Simulation summary

Ru(0001) surface covered by a quarter monolayer of oxygen on hcp sites in a (2×2) pattern, reaction BuSH → SBu* + H* (by S-H scission, on the surface's metal atoms; BuSH = butanethiol), in-plane cell area 1.01 nm² by r²SCAN+rVV10 (remark: not checked against measurements) → ΔE, separated reactants → adsorbed products, annealed surface -2.57 eV
amorphous SiO2 with 4.1 OH per nm², reaction O-H* + (O)2AlEt* → (O)3Al* + C2H6 (later ligand exchange; following O-H* + AlEt3 → O-AlEt2* + C2H6 and then O-H* + O-AlEt2* → (O)2AlEt* + C2H6; the grafted Al is bonded to two O of the surface), 1.45 nm² cell by ωB97M-V//r²SCAN+rVV10 with a CCSD(T) cluster correction (remark: not checked against measurements; may be largely strain; one patch of a glass that a learned potential made) → ΔE to the non-interacting products (reaction energy) 0.91 eV
elementary step MoCl2* + * → MoCl* + Cl* on tetragonal MoSi2(112) with Si termination by rev-vdW-DF2 (remark: this method puts whole depositions too far uphill) → surface reaction energy ΔE, each adsorbate in its own cell -0.19 eV
Rh(CH2CHCH2)(CO)2* fragmentation step giving Rh(CO)2* + CH2CHCH2* on an Rh(111) slab by optB88-vdW//rev-vdW-DF2 (remark: this method puts whole depositions too far uphill) → surface reaction energy ΔE, each adsorbate in its own cell -0.08 eV
CH3CCC(CH3)O(ads) → CH3CCCCH3(ads) + O(ads) on the Mo(110) surface by RPBE//rev-vdW-DF2 (remark: not checked against measurements) → surface reaction energy ΔE, each adsorbate in its own cell -1.36 eV
elementary step SiCl3F* + * → SiCl2F* + Cl* on Mo5Si3(110) with Si termination by r²SCAN+rVV10//rev-vdW-DF2 (remark: not checked against measurements) → surface reaction energy ΔE, each adsorbate in its own cell -1.47 eV
elementary step CH3CH(CH3)O* + * → CH3C(CH3)O* + H* on Al3Ti(110) with Al termination by rev-vdW-DF2 (remark: not checked against measurements) → surface reaction energy ΔE, each adsorbate in its own cell 0.95 eV
the reaction C2H2* → CHC* + H* on Ni/Si-terminated NiSi(111) precovered with 13.0 Si per nm², 1.16 nm² cell by RPBE//rev-vdW-DF2 (remark: not checked against measurements) → surface reaction energy ΔE, each adsorbate in its own cell 0.56 eV
Si(100)-(2×1), with one H on each dimer atom, reaction RuCpEt(CO)2 → Ru(C5H5)Et(CO)* + CO (RuCpEt(CO)2 = dicarbonyl(cyclopentadienyl)(ethyl)ruthenium), 1.18 nm² cell by rev-vdW-DF2//r²SCAN+rVV10 (remark: not checked against measurements) → adsorbed-product state energy with respect to the isolated reactants 0.29 eV, energy of the separated products relative to the separated reactants 0.44 eV, desorption energy E_des of the gas-phase product 0.15 eV
elementary step Si2Cl6* + * → SiCl2SiCl3* + Cl* on NiSi2(111) with Si termination by r²SCAN+rVV10//rev-vdW-DF2 (remark: not checked against measurements) → surface reaction energy ΔE, each adsorbate in its own cell -1.15 eV
the reaction BH* → B* + H* on W(110) by RPBE//rev-vdW-DF2 (remark: not checked against measurements) → surface reaction energy ΔE, each adsorbate in its own cell 0.05 eV
H-covered Si(001)-2×1, with its top three layers of Ge, reaction H* + H* → H2(g) (recombinative desorption) at neighbouring atoms of two dimers in one row (Ge-H and Ge-H), in-plane supercell area 2.36 nm² by HSE06-D3(BJ)//r²SCAN+rVV10 (remark: not checked against measurements) → ΔE to the non-interacting products (reaction energy) 1.70 eV, surface reaction energy excluding product desorption 1.72 eV, desorption energy E_des (gaseous product) -0.02 eV
IrF6_ads + AlH3_ads → IrF5_ads + AlH3F_ads over Ir(111) by rev-vdW-DF2 (remark: this method puts whole depositions too far uphill; a bond is so stretched that an adsorbate may be little more than its pieces) → surface reaction energy ΔE, each adsorbate in its own cell -3.12 eV
a-Si3N4 with 4.3 NH2/nm² and 4.3 NH/nm², reaction N-H* + SiH3(nBu) → N-SiH2(nBu)* + H2 (SiH3(nBu) = butylsilane), in-plane cell area 1.16 nm² by rev-vdW-DF2//r²SCAN+rVV10 (remark: not checked against measurements; its edge-sharing tetrahedra may be unusually reactive; one patch of a glass that a learned potential made; the slab has a lower form) → adsorbed-product state energy with respect to the isolated reactants -0.88 eV, energy of the separated products relative to the separated reactants -0.82 eV, desorption energy E_des of the gas-phase product 0.06 eV
CH3C(C)NCCHN* → CH3C(C)NC* + HCN* on Al/Co-terminated CoAl(110) by optB88-vdW//rev-vdW-DF2 (remark: not checked against measurements; the program warned about an electronic state) → surface reaction energy ΔE, each adsorbate in its own cell -0.35 eV
elementary step CHC(CH)N* + * → CHCCH* + N* on CoSi2(111) with Si termination by rev-vdW-DF2 (remark: not checked against measurements; the surface itself rearranges) → surface reaction energy ΔE, each adsorbate in its own cell 1.11 eV
amorphous HfO2 with 6.7 OH per nm², reaction MoCl5 → MoCl4* + Cl* at a full inhibitor layer of acetylacetone (enol) (bound by Hacac + OH* → C5H7O2* + H2O; 3.3 per nm²), less one molecule per cell,, 1.19 nm² cell by HSE06-D3(BJ)//r²SCAN+rVV10 (remark: not checked against measurements; one patch of a glass that a learned potential made; other bonds change too) → adsorbed-product state energy with respect to the isolated reactants -2.20 eV
bare Cu(111) surface, reaction C2H3O2* → CH3* + CO2 at a full inhibitor layer of acetic acid (bound by AcOH → C2H3O2* + ½ H2; 6.7 per nm²), in-plane cell area 1.48 nm² by rev-vdW-DF2//r²SCAN+rVV10 (remark: r2SCAN+rVV10 missed its lab check on layers' densities and losses) → energy change of reaction, with the gaseous product released from the surface 0.91 eV
the reaction RuCl(CO)* → RuCl* + CO* on Al-terminated RuAl(100) by RPBE//rev-vdW-DF2 (remark: this method puts whole depositions too far uphill) → surface reaction energy ΔE, each adsorbate in its own cell 1.01 eV
formation of MoF2* and N* from MoNF2* on the Mo/N-terminated β-Mo2N(001) slab by optB88-vdW//rev-vdW-DF2 (remark: this method puts whole depositions too far uphill) → surface reaction energy ΔE, each adsorbate in its own cell -0.03 eV
reaction SiFN(CH3)2* → N(CH3)2* + SiF* on Si-terminated IrSi(011) (axes b < a < c) by optB88-vdW//rev-vdW-DF2 (remark: not checked against measurements) → surface reaction energy ΔE, each adsorbate in its own cell 0.74 eV
reaction Ti(C6H6)2* → Ti(cyclo[CCHCHCHCHCH])(C6H6)* + H* on Si-terminated C54-TiSi2(111) precovered with 15.4 Si per nm², slab cell with a surface area of 1.82 nm² by rev-vdW-DF2 (remark: this method puts whole depositions too far uphill; the surface itself rearranges; the layer rearranges into a lower form than its reference; the layer is metastable) → surface reaction energy ΔE, each adsorbate in its own cell -1.17 eV
fragmentation Ta(CH3O)3(NH)(a) → Ta(CH3O)2(NH)(a) + CH3O(a) on (10-11)-oriented ε-TaN with nitrogen termination by optB88-vdW//rev-vdW-DF2 (remark: this method puts whole depositions too far uphill) → surface reaction energy ΔE, each adsorbate in its own cell -0.93 eV
4H-SiC(0001), otherwise H-terminated, reaction H(g) + NH2* → NH* + H2(g) (abstraction by a radical) at a surface Si atom, adjacent Si-H group, surface supercell of 0.98 nm² by ωB97M-V//r²SCAN+rVV10 (remark: not checked against measurements) → overall reaction energy, from separated reactants to separated products 0.47 eV